First-principles data

Formula, System, Functional, Remark, CBM weight on Mn [%], Conduction band edge spin splitting (minority minus majority) [eV]
β-Ga2O3:Mn (C2/m) with [Mn] = 3.2×10²¹ cm⁻³ (8.33% of the Ga sites), "periodic array of neutral dopants, site beside 6 O, at the undoped r2SCAN lattice, site symmetry m, no spin-orbit coupling", LAK on r2SCAN geometries, "not checked against measurements; another form is close in energy, and other methods may prefer it", 2.2, 0.028